DFT results

Formula & Symmetry & System & Functional & N(E) within ~0.2 eV of E$_{F}$ [states/eV per atom] & Mean magnitude of the group velocity on the Fermi surface [10⁵ m/s] \\
\hline
cubic C1 Ta1 & No. 225 & at the lattice parameters of VC & DFT-r2SCAN & 0.243 & 11.55 \\